Calculated properties

- HfZr₂ (space group P-62m, No. 189): r²SCAN formation energy 0.01 eV per atom